At the GGA-PBEsol level, tetragonal sodium magnesium phosphide (NaMgP) (P4/nmm) (temperature: 300) shows a maximum directional κ_lat at T = 300 K from the phonon BTE with PBEsol force constants of 2.58 W/(m·K), a lattice thermal conductivity along the least conductive direction at 300 K (BTE, PBEsol) of 1.65 W/(m·K), a ratio of highest to lowest directional lattice thermal conductivity at 300 K from the Boltzmann transport equation with PBEsol of 1.57, an average κ_L at 300 K without isotope scattering (PBEsol, phonon BTE) of 2.29 W/(m·K), a phonon ⟨Γ/ω⟩ at 300 K (PBEsol, BTE) of 5.6 % and a PBEsol BTE phonon MFP at 50% thermal conductivity accumulation at 300 K of 4.7 nm.
According to GGA-PBEsol, hexagonal sodium cobalt oxide (P6_3/mmc) (temperature: 300) has a maximum directional κ_lat at T = 300 K from the phonon BTE with PBEsol force constants of 43.59 W/(m·K), an average κ_L at 300 K without isotope scattering (PBEsol, phonon BTE) of 31.68 W/(m·K), a proportion of heat-carrying phonon scattering caused by 4-phonon interactions at 300 K (Peierls-Boltzmann equation, DFT-PBEsol) of 8 % and a PBEsol BTE phonon MFP at 50% thermal conductivity accumulation at 300 K of 35.3 nm.
According to GGA-PBEsol, tetragonal La2CeO4Se (P4/mmm) (temperature: 300) has a maximum directional κ_lat at T = 300 K from the phonon BTE with PBEsol force constants of 8.94 W/(m·K), a smallest eigenvalue of the κ_lat tensor at T = 300 K (PBEsol) of 3.16 W/(m·K), a PBEsol ratio of κ_ph along the most conductive direction to κ_ph along the least conductive at 300 K of 2.8, an average κ_L at 300 K without isotope scattering (PBEsol, phonon BTE) of 7.11 W/(m·K), a phonon ⟨Γ/ω⟩ at 300 K (PBEsol, BTE) of 2.1 % and a PBEsol BTE phonon MFP at 50% thermal conductivity accumulation at 300 K of 19.7 nm.
According to GGA-PBEsol, BeZrO3 (R-3c) (temperature: 300) has a maximum directional κ_lat at T = 300 K from the phonon BTE with PBEsol force constants of 11.93 W/(m·K), a smallest eigenvalue of the κ_lat tensor at T = 300 K (PBEsol) of 11.10 W/(m·K), a ratio of highest to lowest directional lattice thermal conductivity at 300 K from the Boltzmann transport equation with PBEsol of 1.08, an average κ_L at 300 K without isotope scattering (PBEsol, phonon BTE) of 11.78 W/(m·K), a phonon ⟨Γ/ω⟩ at 300 K (PBEsol, BTE) of 1.7 % and a PBEsol BTE phonon MFP at 50% thermal conductivity accumulation at 300 K of 37.1 nm.
At the GGA-PBEsol level, marcasite-type osmium diphosphide (temperature: 300) shows a maximum directional κ_lat at T = 300 K from the phonon BTE with PBEsol force constants of 46.65 W/(m·K), a smallest eigenvalue of the κ_lat tensor at T = 300 K (PBEsol) of 41.90 W/(m·K), a PBEsol ratio of κ_ph along the most conductive direction to κ_ph along the least conductive at 300 K of 1.1, an average κ_L at 300 K without isotope scattering (PBEsol, phonon BTE) of 44.81 W/(m·K), a phonon ⟨Γ/ω⟩ at 300 K (PBEsol, BTE) of 0.5 % and a fraction of lattice thermal conductivity due to wave-like tunneling at 300 K from the Boltzmann transport equation with PBEsol of 0.0 %.
According to GGA-PBEsol, cubic Ca3Bi2Ge3O12 (Ia-3d) (temperature: 300) has a maximum directional κ_lat at T = 300 K from the phonon BTE with PBEsol force constants of 1.46 W/(m·K), an average κ_L at 300 K without isotope scattering (PBEsol, phonon BTE) of 1.47 W/(m·K), a proportion of heat-carrying phonon scattering caused by 4-phonon interactions at 300 K (Peierls-Boltzmann equation, DFT-PBEsol) of 10 % and a PBEsol BTE phonon MFP at 50% thermal conductivity accumulation at 300 K of 7.7 nm.
According to GGA-PBEsol, 2H-LiTaS2 (temperature: 300) has a maximum directional κ_lat at T = 300 K from the phonon BTE with PBEsol force constants of 19.35 W/(m·K), a lattice thermal conductivity along the least conductive direction at 300 K (BTE, PBEsol) of 2.76 W/(m·K), a ratio of highest to lowest directional lattice thermal conductivity at 300 K from the Boltzmann transport equation with PBEsol of 7.00, an average κ_L at 300 K without isotope scattering (PBEsol, phonon BTE) of 13.94 W/(m·K), a phonon ⟨Γ/ω⟩ at 300 K (PBEsol, BTE) of 1.4 % and a fraction of lattice thermal conductivity due to wave-like tunneling at 300 K from the Boltzmann transport equation with PBEsol of 1 %.
At the GGA-PBEsol level, orthorhombic hafnium titanate (Pca2_1) (temperature: 300) shows a maximum directional κ_lat at T = 300 K from the phonon BTE with PBEsol force constants of 3.35 W/(m·K), an average κ_L at 300 K without isotope scattering (PBEsol, phonon BTE) of 2.98 W/(m·K), a proportion of heat-carrying phonon scattering caused by 4-phonon interactions at 300 K (Peierls-Boltzmann equation, DFT-PBEsol) of 5 % and a PBEsol BTE phonon MFP at 50% thermal conductivity accumulation at 300 K of 20.0 nm.
According to GGA-PBEsol, tetragonal beryllium thorium fluoride (Be2ThF8) (I-4m2) (temperature: 300) has a maximum directional κ_lat at T = 300 K from the phonon BTE with PBEsol force constants of 2.15 W/(m·K), a smallest eigenvalue of the κ_lat tensor at T = 300 K (PBEsol) of 2.01 W/(m·K), a PBEsol ratio of κ_ph along the most conductive direction to κ_ph along the least conductive at 300 K of 1.1, an average κ_L at 300 K without isotope scattering (PBEsol, phonon BTE) of 2.11 W/(m·K), a phonon ⟨Γ/ω⟩ at 300 K (PBEsol, BTE) of 4.6 % and a PBEsol BTE phonon MFP at 50% thermal conductivity accumulation at 300 K of 12.6 nm.
According to GGA-PBEsol, cubic niobium ruthenium arsenide (NbRuAs) (F-43m) (temperature: 300) has a maximum directional κ_lat at T = 300 K from the phonon BTE with PBEsol force constants of 36.96 W/(m·K), a lattice thermal conductivity along the least conductive direction at 300 K (BTE, PBEsol) of 36.96 W/(m·K), a ratio of highest to lowest directional lattice thermal conductivity at 300 K from the Boltzmann transport equation with PBEsol of 1.00, an average κ_L at 300 K without isotope scattering (PBEsol, phonon BTE) of 38.67 W/(m·K), a phonon ⟨Γ/ω⟩ at 300 K (PBEsol, BTE) of 0.3 % and a fraction of lattice thermal conductivity due to wave-like tunneling at 300 K from the Boltzmann transport equation with PBEsol of 0.0 %.
According to GGA-PBEsol, delafossite copper(I) gallium oxide (temperature: 300) has a maximum directional κ_lat at T = 300 K from the phonon BTE with PBEsol force constants of 39.44 W/(m·K), a lattice thermal conductivity along the least conductive direction at 300 K (BTE, PBEsol) of 20.42 W/(m·K), a ratio of highest to lowest directional lattice thermal conductivity at 300 K from the Boltzmann transport equation with PBEsol of 1.93, an average κ_L at 300 K without isotope scattering (PBEsol, phonon BTE) of 27.22 W/(m·K), a phonon ⟨Γ/ω⟩ at 300 K (PBEsol, BTE) of 1.8 % and a PBEsol BTE phonon MFP at 50% thermal conductivity accumulation at 300 K of 107.1 nm.
At the GGA-PBEsol level, LaPdSb (F-43m) (temperature: 300) shows a maximum directional κ_lat at T = 300 K from the phonon BTE with PBEsol force constants of 2.39 W/(m·K), an average κ_L at 300 K without isotope scattering (PBEsol, phonon BTE) of 2.41 W/(m·K), a proportion of heat-carrying phonon scattering caused by 4-phonon interactions at 300 K (Peierls-Boltzmann equation, DFT-PBEsol) of 12 % and a PBEsol BTE phonon MFP at 50% thermal conductivity accumulation at 300 K of 14.2 nm.
At the GGA-PBEsol level, layered LiRhO2 (temperature: 300) shows a maximum directional κ_lat at T = 300 K from the phonon BTE with PBEsol force constants of 7.41 W/(m·K), a smallest eigenvalue of the κ_lat tensor at T = 300 K (PBEsol) of 2.31 W/(m·K), a PBEsol ratio of κ_ph along the most conductive direction to κ_ph along the least conductive at 300 K of 3.2, an average κ_L at 300 K without isotope scattering (PBEsol, phonon BTE) of 5.73 W/(m·K), a phonon ⟨Γ/ω⟩ at 300 K (PBEsol, BTE) of 7.1 % and a PBEsol BTE phonon MFP at 50% thermal conductivity accumulation at 300 K of 7.0 nm.
According to GGA-PBEsol, rhombohedral lanthanum aluminum oxide (R-3c) (temperature: 300) has a maximum directional κ_lat at T = 300 K from the phonon BTE with PBEsol force constants of 8.99 W/(m·K), a lattice thermal conductivity along the least conductive direction at 300 K (BTE, PBEsol) of 7.09 W/(m·K), a ratio of highest to lowest directional lattice thermal conductivity at 300 K from the Boltzmann transport equation with PBEsol of 1.27, an average κ_L at 300 K without isotope scattering (PBEsol, phonon BTE) of 7.73 W/(m·K), a phonon ⟨Γ/ω⟩ at 300 K (PBEsol, BTE) of 2.3 % and a fraction of lattice thermal conductivity due to wave-like tunneling at 300 K from the Boltzmann transport equation with PBEsol of 9 %.
At the GGA-PBEsol level, orthorhombic cesium lanthanum zirconium oxide (CsLaZr2O6) (Pmc2_1) (temperature: 300) shows a maximum directional κ_lat at T = 300 K from the phonon BTE with PBEsol force constants of 2.59 W/(m·K), an average κ_L at 300 K without isotope scattering (PBEsol, phonon BTE) of 2.29 W/(m·K), a proportion of heat-carrying phonon scattering caused by 4-phonon interactions at 300 K (Peierls-Boltzmann equation, DFT-PBEsol) of 11 % and a PBEsol BTE phonon MFP at 50% thermal conductivity accumulation at 300 K of 19.3 nm.
At the GGA-PBEsol level, tetragonal lithium copper vanadium sulfide (LiCu2VS4) (P-42m) (temperature: 300) shows a maximum directional κ_lat at T = 300 K from the phonon BTE with PBEsol force constants of 10.63 W/(m·K), a smallest eigenvalue of the κ_lat tensor at T = 300 K (PBEsol) of 2.86 W/(m·K), a PBEsol ratio of κ_ph along the most conductive direction to κ_ph along the least conductive at 300 K of 3.7, an average κ_L at 300 K without isotope scattering (PBEsol, phonon BTE) of 8.12 W/(m·K), a phonon ⟨Γ/ω⟩ at 300 K (PBEsol, BTE) of 1.9 % and a PBEsol BTE phonon MFP at 50% thermal conductivity accumulation at 300 K of 77.9 nm.
At the GGA-PBEsol level, tetragonal Th2O3Se (P4/nmm) (temperature: 300) shows a maximum directional κ_lat at T = 300 K from the phonon BTE with PBEsol force constants of 10.43 W/(m·K), a smallest eigenvalue of the κ_lat tensor at T = 300 K (PBEsol) of 4.47 W/(m·K), a PBEsol ratio of κ_ph along the most conductive direction to κ_ph along the least conductive at 300 K of 2.3, an average κ_L at 300 K without isotope scattering (PBEsol, phonon BTE) of 8.55 W/(m·K), a phonon ⟨Γ/ω⟩ at 300 K (PBEsol, BTE) of 1.6 % and a fraction of lattice thermal conductivity due to wave-like tunneling at 300 K from the Boltzmann transport equation with PBEsol of 3 %.
At the GGA-PBEsol level, tetragonal Th2N2ClF (P4/nmm) (temperature: 300) shows a maximum directional κ_lat at T = 300 K from the phonon BTE with PBEsol force constants of 7.95 W/(m·K), a smallest eigenvalue of the κ_lat tensor at T = 300 K (PBEsol) of 1.25 W/(m·K), a PBEsol ratio of κ_ph along the most conductive direction to κ_ph along the least conductive at 300 K of 6.4, an average κ_L at 300 K without isotope scattering (PBEsol, phonon BTE) of 5.75 W/(m·K), a phonon ⟨Γ/ω⟩ at 300 K (PBEsol, BTE) of 2.2 % and a PBEsol BTE phonon MFP at 50% thermal conductivity accumulation at 300 K of 8.5 nm.
At the GGA-PBEsol level, ZrO2 (P42/nmc) (temperature: 300) shows a maximum directional κ_lat at T = 300 K from the phonon BTE with PBEsol force constants of 6.12 W/(m·K), a smallest eigenvalue of the κ_lat tensor at T = 300 K (PBEsol) of 4.20 W/(m·K), a ratio of highest to lowest directional lattice thermal conductivity at 300 K from the Boltzmann transport equation with PBEsol of 1.45, an average κ_L at 300 K without isotope scattering (PBEsol, phonon BTE) of 5.50 W/(m·K), a phonon ⟨Γ/ω⟩ at 300 K (PBEsol, BTE) of 5.2 % and a PBEsol BTE phonon MFP at 50% thermal conductivity accumulation at 300 K of 3.1 nm.